DFT results

We ran r2SCAN+rVV10 on a surface Mo atom (bonded to 10 Mo, and to N of the adsorbate; 0.2 Å above the adsorbate-free surface's top heavy atom) beside intact adsorbed HfCp(NMe2)3 on bare Mo(110) (coverage 0.89 per nm²) (remark: partly dissociated, with a bond stretched by over 18%) and found that its shortest Mo–Mo bond is 2.69 angstrom, its max. Mo-Mo bond distance is 3.21 angstrom and its d(Mo–N_ads) is 2.23 angstrom.